With transition-state theory on r²SCAN+rVV10 (no better than guessing on published processes), we obtain for the initial uptake of AlCl3 after the inhibitor (dimethylamino)trimethylsilane (100 Pa; a full layer wherever it stays) on clean Cu(111) compared with amorphous SiO₂ with an OH density of 4.1 nm⁻² (under 10 Pa of precursor) (remark: this method missed its lab check on sticking probabilities; first steps on ideal surfaces, not a film's selectivity; one patch of a glass that a learned potential made; the reference surface relaxed to a lower form; the slab has a lower form; this approach missed its lab check on selectivity; uptake on Cu(111) may be too high; uptake on SiO2 may be too high) a base-10 logarithm of the uptake rate on Cu(111) relative to SiO₂ at 150 °C of 9.0.